r2SCAN+rVV10 predicts that CdAt2 (R-3m, No. 166) has an electrons per atom (filled shells, Cd 4d) of 10, a band centre from the valence band top (filled shells, Cd 4d) of -8.09 eV, an electrons per atom (filled shells, At 6p) of 5.5 and a band centre from the valence band top (filled shells, At 6p) of -1.57 eV.
r2SCAN+U+rVV10 gives CsErMnBr6 (P312, No. 149) a volume of 38.2 Å³/atom.
r²SCAN predicts that Ti3Ru (Immm) has a states at the Fermi level of 1.02 per eV per atom.
r²SCAN predicts that Na2ScPuO6 (R-3, No. 148) has an electron mass (in the ab plane) of 4.0 m_e and an electron mass (along c) of 6.6 m_e.